{"compound": "BiTeCl", "system": "sheet", "method": "PET-OMat-S (machine-learned potential)", "mean in-plane stiffness (2D Young's modulus) [N/m]": 27.35}